Computed values

ωB97M-V//ωB97X-D3(BJ) run on gaseous Ir(CO)(NH3)⁺, triplet, cation of: ammine(carbonyl)iridium (remark: the singlet is spin-contaminated, so the true gap is probably about twice this) finished: electronic energy of the singlet relative to the triplet = 0.22 eV
r2SCAN meta-GGA run on TiN in Fm-3m, (110) surface, 16.5 Å slab, with a stepped cut in a cell of 4.23 × 5.98 Å, for the Ti atom 0.19 Å below the outermost atom (remark: r2SCAN probably overstates the clean faces' magnetism) finished: Bader charge = 1.80 e, shortest Ti-N distance = 1.913 Å
r2SCAN+rVV10 run on hydrogenated amorphous silicon, with 10% H (modelled as H12Si108), reaction Si-H + HF → Si-F + H2 of one molecule with one Si-H bond, at one 1.5 Å bond picked as typical, with the attacked Si bonded to H at 1.50, Si at 2.30, Si at 2.30 and Si at 2.36 Å, and the leaving H to 1 Si, in the product (remark: a learned potential made the glass) finished: Bader charge of the attacked Si = 0.68 e, Bader charge of the molecule's F = -0.88 e
rev-vdW-DF2//r2SCAN+rVV10 run on bare (110) face of tungsten, reaction MoCl5 → MoCl4* + Cl* at a full inhibitor layer of methanesulfonic acid (bound by MeSO3H → CH3SO3* + ½ H2; 6.1 per nm²), supercell area of 1.48 nm² (remark: not checked against measurements; from a constrained structure, not a true saddle; the adsorbed precursor is ionized, so this holds only at about one per cell) finished: activation barrier (from the adsorbed state) = 4.62 eV
ωB97M-V//ωB97X-D3(BJ) run on the gas-phase dissociative electron attachment e⁻ + GaMe2(CH2SiMe3) → GaMe2⁻ + CH2SiMe3 (remark: not checked against measurements) finished: thermochemical threshold energy at 0 K = 2.33 eV
r2SCAN+rVV10//rev-vdW-DF2 run on the reaction Ru(dmbd)(CO)2* → Ru(CO)2* + dmbd* on Ru(0001), dmbd: 2,3-dimethylbutadiene (remark: this method puts whole depositions too far uphill) finished: reaction energy (each species adsorbed separately) = -0.37 eV
r2SCAN+rVV10//rev-vdW-DF2 run on the reaction CHOH* → COH* + H* on Ni-terminated δ-Ni2Si(100) (axes b < a < c) (remark: not checked against measurements) finished: reaction energy (each species adsorbed separately) = 0.26 eV
ωB97M-V//ωB97X-D3(BJ) run on gas-phase ligand exchange between HfF4 and Al(C2H5)3 to form Hf(C2H5)F3 and Al(C2H5)2F (remark: not checked against measurements) finished: reaction enthalpy at 298 K = 12.8 kJ/mol, Gibbs energy of reaction at 100 °C and 1 bar = 0.6 kJ/mol, Gibbs energy of reaction at 200 °C and 1 bar = -2.5 kJ/mol, Gibbs energy of reaction at 300 °C and 1 bar = -5.5 kJ/mol, Gibbs energy of reaction at 400 °C and 1 bar = -8.6 kJ/mol
r2SCAN+rVV10//rev-vdW-DF2 run on dissociation of adsorbed C2H2 into 2 adsorbed CH on Rh(111) at an O precoverage of 11.9 nm⁻², A = 1.01 nm² (remark: not checked against measurements; the layer rearranges into a higher form than its reference, and a lower one may exist; the slab's lower magnetic state isn't used) finished: reaction energy (each species adsorbed separately) = 0.16 eV
scalar-relativistic LDA run on chromium–ruthenium neutral-atom pair in isolation, state: lowest found, energy reference: free atoms (remark: not checked against measurements) finished: interaction energy (2 Å apart) = -4.181 eV
r2SCAN+rVV10//rev-vdW-DF2 run on SiCl2CH3 adsorbed on Si-terminated CoSi2(111) (remark: the same calculation in rev-vdW-DF2 missed its lab check) finished: formation energy (against CH4(g), SiH4(g), HCl(g) and H2(g)) = -2.64 eV
r2SCAN meta-GGA run on amorphous gallium zinc oxide (1:5 Ga:Zn) with one O replaced by N, original O-site coordination: 1 Ga + 2 Zn at 1.80, 1.89 and 1.98 Å, respectively (remark: a learned potential made the glass; not checked against measurements, and a related check on crystals missed; a single hole may be bound too weakly; one site in one model) finished: transition level below conduction band (+1/0) = 1.31 eV, transition level below conduction band (0/-1) = -0.07 eV, transition level above valence band (+1/0) = 0.01 eV, transition level above valence band (0/-1) = 1.39 eV